Simulation summary

formula & system & theory & remark & log10 k$_{fwd}$ (k$_{fwd}$ in s⁻¹, adsorbed reactant) at 400 °C \\
\hline
a-SiO$_2$ with a surface OH coverage of 4.1 per nm² & reaction O-H* + TaCl5 → O-TaCl4* + HCl at a full inhibitor layer of (dimethylamino)trimethylsilane (bound by SiMe3(NMe2) + H* → SiC3H9* + C2H7N; 2.8 per nm²), 1.45 nm² surface unit cell, gas-phase pressure of 10 Pa & transition-state theory on HSE06-D3(BJ)//r2SCAN+rVV10 & not checked against measurements; one patch of a glass that a learned potential made; the slab has a lower form; with estimated vibrations & -2.3 \\